DFT results

## indium nitride (space group No. 186), substitutional Sb solute on the N site at the (0001) growth fault (I1), charge state 0
HSE06 on r2SCAN geometries results
remark: not checked against measurements
segregation energy at the site closest to the fault plane (negative = bound): -0.126 eV

## silicon carbide (space group No. 186), Al_Si at the (0001) double Shockley stacking fault (2SSF) of type (6,2), 4H polytype, Zhdanov stacking sequence running towards the silicon face, in the -1 charge state
r2SCAN (VASP) results
remark: not checked against measurements; uncertain by about 0.01 eV from the potential step across the fault
segregation energy (on the site nearest the fault plane, negative if bound, from the bulk's hexagonal site, from the side of the polar fault on which the guest's energy is lower): 0.212 eV
segregation energy (on the lowest site near the fault, negative if bound, from the bulk's hexagonal site, from the side of the polar fault on which the guest's energy is lower): 0.074 eV

## single Ge-for-Ni substitution (site depth 0.7 Å) in Ni-terminated δ-Ni₂Si(100), axis convention b < a < c, Ge relaxes away from the substitutional site
RPBE on rescaled rev-vdW-DF2 geometries results
remark: the same calculation in rev-vdW-DF2 missed its lab check on pure metals; reference state: a host atom moved far off its site
segregation energy relative to the equivalent site 3.8 Å below the surface (negative if this site is favored): -1.42 eV

## I in place of one N atom in the top plane of the TiN(100) surface, iodine relaxes away from the ideal site
r2SCAN+rVV10 on rescaled rev-vdW-DF2 geometries results
remark: the same calculation in rev-vdW-DF2 missed its lab check on pure metals; run without spin, though it may be magnetic; reference state: run without spin, though it may be magnetic
segregation energy relative to the equivalent site 4.3 Å below the surface (negative if this site is favored): -11.56 eV

## Pt substituting for one Si atom at a depth of 3.0 Å in Co/Si-terminated CoSi(100)
r2SCAN+rVV10 on rescaled rev-vdW-DF2 geometries results
remark: the same calculation in rev-vdW-DF2 missed its lab check on pure metals; the slab may have a lower magnetic state
segregation energy relative to the equivalent site 4.4 Å below the surface (negative if this site is favored): -0.08 eV

## indium phosphide (space group No. 216), In-site Cd at the (111) ISF, charge state -1
r2SCAN results
remark: not checked against measurements
dopant segregation energy at the site closest to the fault plane, taken from the side of the polar fault with the lower dopant energy, negative values meaning segregation is favored: 0.021 eV
dopant segregation energy at the most favorable site near the fault, taken from the side of the polar fault with the lower dopant energy, negative values meaning segregation is favored: 0.002 eV

## titanium disilicide (space group No. 70), Ga_Ti at the (001) stacking fault, displacement vector 1/4[110], lattice parameters b < a < c
PBEsol on r2SCAN geometries results
remark: not checked against measurements
segregation energy at the site closest to the fault plane (negative = bound): -0.285 eV

## Cu (space group Fm-3m), Zn on Cu's site at the top of the slip by 1/6[11-2] on (111)
r2SCAN results
remark: not checked against measurements
segregation energy at the site closest to the fault plane (negative = bound): -0.029 eV
change in fault energy per 1% of sites, estimated for a dilute random solid solution: -1.4 mJ/m²

## gallium nitride (space group No. 186), Ge substituting for Ga at the I2 intrinsic stacking fault on (0001), charge state +1
HSE06 on r2SCAN geometries results
remark: not checked against measurements
dopant segregation energy at the site closest to the fault plane, taken from the side of the polar fault with the lower dopant energy, negative values meaning segregation is favored: 0.098 eV
dopant segregation energy at the most favorable site near the fault, taken from the side of the polar fault with the lower dopant energy, negative values meaning segregation is favored: -0.005 eV

## Sc-terminated ScSi(010) with one Sc atom in the surface plane replaced by B, axes c < a < b, B relaxes off the site
rev-vdW-DF2 results
remark: this method missed its lab check on pure metals; reference state: run without spin, though it may be magnetic
segregation energy relative to the equivalent site 4.8 Å below the surface (negative if this site is favored): -0.65 eV

## gold (space group No. 225), magnesium on the gold sublattice at the γus configuration for (111) slip by 1/6[112̄]
RPBE on r2SCAN geometries results
remark: not checked against measurements
segregation energy at the site closest to the fault plane (negative = bound): 0.027 eV
segregation energy at the lowest-energy site near the fault (negative = bound): -0.009 eV

## aluminum (space group No. 225), iron on the aluminum sublattice at the γus configuration for (111) slip by 1/6[112̄]
r2SCAN results
remark: not checked against measurements; the reference site may not be converged
segregation energy at the site closest to the fault plane (negative = bound): 0.050 eV
segregation energy at the lowest-energy site near the fault (negative = bound): -0.026 eV
change in fault energy per 1% of sites, estimated for a dilute random solid solution: 3.2 mJ/m²

## rhodium aluminide (space group No. 221), substitutional Pt on the Rh sublattice at an anti-phase boundary on (110), R = 1/2[11̄1], after in-plane sliding away from the ideal structure
r2SCAN results
remark: not checked against measurements
segregation energy at the site closest to the fault plane (negative = bound): -0.758 eV

## gallium arsenide (space group No. 216), substitutional Cd solute on the Ga site at a coherent (111) twin boundary, rotational twin, charge state -1
r2SCAN (VASP) results
remark: not checked against measurements; uncertain by about 0.005 eV from the potential step across the fault
dopant segregation energy at the site closest to the fault plane, taken from the side of the polar fault with the lower dopant energy, negative values meaning segregation is favored: -0.026 eV

## substitutional Mn at a lattice site 2.3 Å below the stepped Mo(321) surface
RPBE on rescaled rev-vdW-DF2 geometries results
remark: the same calculation in rev-vdW-DF2 missed its lab check on pure metals; reference state: its moment differs between functionals, so its structure may too
segregation energy relative to the equivalent site 4.0 Å below the surface (negative if this site is favored): -0.01 eV

## AlN (space group P63mc), S on N's site at the I1 stacking fault on (0001), charge +1
PBEsol on r2SCAN geometries results
remark: not checked against measurements
dopant segregation energy at the site closest to the fault plane, taken from the side of the polar fault with the lower dopant energy, negative values meaning segregation is favored: 0.028 eV
dopant segregation energy at the most favorable site near the fault, taken from the side of the polar fault with the lower dopant energy, negative values meaning segregation is favored: -0.018 eV

## Hf substituting for one Ti atom at a depth of 2.2 Å in Ti(0001)
RPBE on rescaled rev-vdW-DF2 geometries results
remark: the same calculation in rev-vdW-DF2 missed its lab check on pure metals; magnetic, but relaxed without spin; reference state: magnetic, but relaxed without spin
segregation energy relative to the equivalent site 4.5 Å below the surface (negative if this site is favored): 0.06 eV

## indium arsenide (space group No. 216), In-site Mg at the (111) ISF, charge state -1
r2SCAN (VASP) results
remark: not checked against measurements; uncertain by about 0.005 eV from the potential step across the fault
dopant segregation energy at the site closest to the fault plane, taken from the side of the polar fault with the lower dopant energy, negative values meaning segregation is favored: 0.008 eV
dopant segregation energy at the most favorable site near the fault, taken from the side of the polar fault with the lower dopant energy, negative values meaning segregation is favored: -0.005 eV

## rhodium metal (space group No. 225), substitutional Al solute on the Rh site at a coherent (111) twin boundary
PBEsol on r2SCAN geometries results
remark: not checked against measurements
segregation energy at the site closest to the fault plane (negative = bound): -0.079 eV
segregation energy at the lowest-energy site near the fault (negative = bound): -0.072 eV

## tantalum disilicide (space group No. 180), Si_Ta at the (0001) stacking fault, 1/6[21̄1̄0] translation across the fault plane
PBEsol on r2SCAN geometries results
remark: not checked against measurements; a lower structure may be missing
segregation energy at the site closest to the fault plane (negative = bound): -0.040 eV

## O in place of one Ti atom 0.2 Å below the Si/Ti-terminated Ti5Si3(0001) surface, O relaxes off the site
BEEF-vdW on rescaled rev-vdW-DF2 geometries results
remark: the same calculation in rev-vdW-DF2 missed its lab check on pure metals; reference state: metastable, as the impurity lies lower away from the site
segregation energy relative to the equivalent site 5.1 Å below the surface (negative if this site is favored): -1.74 eV

## zinc telluride (space group No. 216), substitutional As solute on the Te site at a coherent (111) twin boundary, rotational twin, charge state -1
HSE06 on r2SCAN geometries results
remark: not checked against measurements
dopant segregation energy at the site closest to the fault plane, taken from the side of the polar fault with the lower dopant energy, negative values meaning segregation is favored: 0.021 eV
dopant segregation energy at the most favorable site near the fault, taken from the side of the polar fault with the lower dopant energy, negative values meaning segregation is favored: 0.001 eV

## boron nitride (space group No. 216), substitutional Sn solute on the N site at a coherent (111) twin boundary, rotational twin, charge state -1
PBEsol on r2SCAN geometries results
remark: not checked against measurements
dopant segregation energy at the site closest to the fault plane, taken from the side of the polar fault with the lower dopant energy, negative values meaning segregation is favored: -0.308 eV

## tungsten (space group No. 229), copper on the tungsten sublattice at the γus configuration for (110) slip by 1/2[11̄1]
r2SCAN results
remark: not checked against measurements; the reference site may not be converged
segregation energy at the site closest to the fault plane (negative = bound): -0.921 eV
change in fault energy per 1% of sites, estimated for a dilute random solid solution: -47.5 mJ/m²